Computed values

r²SCAN-D4/SMD//B3LYP-D4 predicts that the aqueous cleavage of the Si-O bond of Si(OH)F2-OH by acid hydrolysis with H3O⁺ (3 further explicit waters, etchant at 1 mol/L, associative path) (remark: this method missed its lab check; probably too high, as the hydronium must stay beside the bond) has a free energy of activation ΔG_act (25 °C, max. rise from reactants or any prior minimum) of 56.6 kJ/mol and a log10 of the Eyring rate constant per bond (s⁻¹) at 25 °C and 1 M etchant of 2.9.
r²SCAN-D4/SMD//B3LYP-D4 predicts that the aqueous cleavage of the In-O bond of In(OH)2(H2O)-OSi(OH)3 (a cluster model of a silicate of In) by acid hydrolysis with H3O⁺ (3 further explicit waters, etchant at 1 mol/L, hydrolysis) (remark: this method missed its lab check; the metal has fewer neighbors than in many solids, so may react far more easily than its film; the metal may hold too few waters; ωB97M-V's barriers on metals are below measured ones; forms with a further bridge, which can be much lower, were left out) has a free energy of activation ΔG_act (25 °C, max. rise from reactants or any prior minimum) of 39.7 kJ/mol and a log10 of the Eyring rate constant per bond (s⁻¹) at 25 °C and 1 M etchant of 5.8.
ωB97M-V/SMD//B3LYP-D4 gives the aqueous oxidation of the Ge-Si bond of GeHF2-SiH3 (a cluster model of SiGe) by H2O2 (3 further explicit waters, etchant at 1 mol/L, multistep oxidation) (remark: this method missed its lab check; ωB97M-V's barriers for Ge and SiGe are far above those from measured etch rates) a free energy of activation ΔG_act (25 °C, max. rise from reactants or any prior minimum) of 85.4 kJ/mol, a log10 of the Eyring rate constant per bond (s⁻¹) at 25 °C and 1 M etchant of -2.2 and a dilute-limit log k at 25 °C (k = second-order Eyring rate constant per bond in M⁻¹ s⁻¹) of -2.2.
PBE0-D3(BJ)/SMD//B3LYP-D4 gives the aqueous oxidation of the Si-H bond of Si(OSiH3)3-H (a cluster model of silicon's native oxide) by H2O2 with HCl (3 further explicit waters, etchant at 1 mol/L, its parts already together, an alternative to the lowest path found, one-step oxidation) (remark: this method missed its lab check) a free energy of activation ΔG_act (25 °C, max. rise from reactants or any prior minimum) of 114.7 kJ/mol.
ωB97M-V/C-PCM//B3LYP-D4 predicts that Si–N bond cleavage in Si(NHSiH₃)₂F-NHSiH₃ (a silicon nitride cluster model) by HF₂⁻ with NH₄⁺ in aqueous solution (extra explicit H2O: 3, etchant: 1 mol/L, preassociated, mechanism: associative) (remark: this method missed its lab check; ωB97M-V's Si-N barriers are far below those from measured etch rates) has a free energy of activation ΔG_act (25 °C, max. rise from reactants or any prior minimum) of 57.2 kJ/mol and a log10(k_Eyring/s⁻¹) per bond at 25 °C with 1 mol/L pre-associated etchant of 2.8.
ωB97M-V/SMD//B3LYP-D4 predicts that the silicon nitride wet-etch step in which water, aided by NH₃, cleaves the Si-N bond of the model cluster Si(NH₂)₂F-NHSiH₃ in aqueous solution (3 extra explicit H2O, [etchant] = 1 M, associative pathway) (remark: this method missed its lab check; probably overstates the barrier, as another protonated group would leave first; another path, with a much lower barrier, may be taken instead; ωB97M-V's Si-N barriers are far below those from measured etch rates) has a free energy of activation ΔG_act (25 °C, max. rise from reactants or any prior minimum) of 51.8 kJ/mol and a log10 of the Eyring rate constant per bond (s⁻¹) at 25 °C and 1 M etchant of 3.7.
DLPNO-CCSD(T)/CBS//B3LYP-D4 plus ωB97M-V/SMD solvation gives the reaction of HF₂⁻ with the cyclic SiF₂O(SiH₂O) cluster in water (strained SiO₂ model, breaking the Si–O bond of SiF₂-O) (explicit solvation by 3 further H2O, 1 mol dm⁻³ etchant, associative mechanism as an alternative to the lowest route found) (remark: this method missed its lab check; rough, as a constrained structure stands in for a saddle) a free energy of activation ΔG_act (25 °C, max. rise from reactants or any prior minimum) of 34.5 kJ/mol.
ωB97M-V/SMD//B3LYP-D4 gives the wet-etch step in which HF₂⁻(aq) cleaves the Zn-O bond of Zn(OH)(H₂O)₂-OZn(OH)(H₂O)₂ (a cluster standing in for IGZO, ITO or another oxide of In, Ga, Zn or Sn) (3 additional explicit H₂O, etchant at 1 mol L⁻¹, path starting with binding of the new group at the metal center) (remark: this method missed its lab check; the metal has fewer neighbors than in many solids, so may react far more easily than its film; the metal may hold too few waters; ωB97M-V's barriers on metals are below measured ones; forms with a further bridge, which can be much lower, were left out) an overall free-energy barrier ΔG‡ (25 °C, largest climb from the reactants or any earlier minimum, even an off-pathway one) of 45.4 kJ/mol and a log10 of the Eyring rate constant per bond (s⁻¹) at 25 °C and 1 M etchant of 4.8.
r²SCAN-D4/SMD//B3LYP-D4 gives peracetic acid (PAA) oxidation of the Si–Si bond of the Si model cluster SiHF₂–SiH₃ in aqueous solution (3 extra explicit H2O, [etchant] = 1 M, multistep oxidation pathway) (remark: this method missed its lab check) a free energy of activation ΔG_act (25 °C, max. rise from reactants or any prior minimum) of 22.6 kJ/mol and a log10 of the Eyring rate constant per bond (s⁻¹) at 25 °C and 1 M etchant of 8.8.
LC-ωPBE-D3(BJ)/SMD//B3LYP-D4 predicts that the aqueous cleavage of the Si-N bond of Si(OH)3-N(CH3)2 (a cluster model of SiCN) by H3PO4 (3 further explicit waters, etchant at 1 mol/L, associative path) (remark: this method missed its lab check; ωB97M-V's Si-N barriers are far below those from measured etch rates) has a free energy of activation ΔG_act (25 °C, max. rise from reactants or any prior minimum) of 32.9 kJ/mol and a log10 of the Eyring rate constant per bond (s⁻¹) at 25 °C and 1 M etchant of 7.0.
r²SCAN-D4/SMD//B3LYP-D4 gives aqueous-phase H₃PO₄ attack on a GeH(GeH₃)₂–H cluster representing germanium with cleavage of the Ge–H bond (adduct-free direct pathway, 1 M etchant, 3 added explicit waters) (remark: this method missed its lab check; ωB97M-V's barriers for Ge and SiGe are far above those from measured etch rates) a free energy of activation ΔG_act (25 °C, max. rise from reactants or any prior minimum) of 137.1 kJ/mol and a log10 of the Eyring rate constant per bond (s⁻¹) at 25 °C and 1 M etchant of -11.2.
ωB97M-V/C-PCM//B3LYP-D4 gives the aqueous cleavage of the Ga-As bond of Ga(OH)2(H2O)-AsH2 (a cluster model of GaAs) by H3PO4 (2 further explicit waters, etchant at 1 mol/L, a path on which the metal first binds the new group) (remark: this method missed its lab check; the metal has fewer neighbors than in many solids, so may react far more easily than its film; the metal may hold too few waters; ωB97M-V's barriers on metals are below measured ones) a free energy of activation ΔG_act (25 °C, max. rise from reactants or any prior minimum) of 89.8 kJ/mol and a log10 of the Eyring rate constant per bond (s⁻¹) at 25 °C and 1 M etchant of -2.9.
PBE0-D3(BJ)/SMD//B3LYP-D4 gives the aqueous oxidation of the Si-H bond of Si(GeH3)3-H (a cluster model of SiGe) by H2O2 (3 further explicit waters, etchant at 1 mol/L, multistep oxidation) (remark: this method missed its lab check) a free energy of activation ΔG_act (25 °C, max. rise from reactants or any prior minimum) of 133.0 kJ/mol and a log10 of the Eyring rate constant per bond (s⁻¹) at 25 °C and 1 M etchant of -10.5.
PBE0-D3(BJ)/SMD//B3LYP-D4 gives the wet-etch step in which aqueous F⁻ breaks the Si-O bond of the SiO₂ cluster model SiF₃-OSi(OSiH₃)₃ (3 extra explicit H2O, [etchant] = 1 M, associative pathway) (remark: this method missed its lab check) a free energy of activation ΔG_act (25 °C, max. rise from reactants or any prior minimum) of 39.5 kJ/mol and a log10 of the Eyring rate constant per bond (s⁻¹) at 25 °C and 1 M etchant of 5.9.
ωB97M-V/C-PCM//B3LYP-D4 predicts that the aqueous cleavage of the Si-O bond of Si(OH)2F-OSiH3 (a cluster model of SiO2) by OH⁻ (3 further explicit waters, etchant at 1 mol/L, an alternative to the lowest path found, associative path) (remark: this method missed its lab check) has a free energy of activation ΔG_act (25 °C, max. rise from reactants or any prior minimum) of 57.7 kJ/mol.
PBE0-D3(BJ)/SMD//B3LYP-D4 gives the breaking of the Si-O bond of Si(OH)₂F-OH with HF as the aqueous etchant (explicit solvation by 3 further H2O, 1 mol dm⁻³ etchant, associative mechanism as an alternative to the lowest route found) (remark: this method missed its lab check) a free energy of activation ΔG_act (25 °C, max. rise from reactants or any prior minimum) of 45.8 kJ/mol.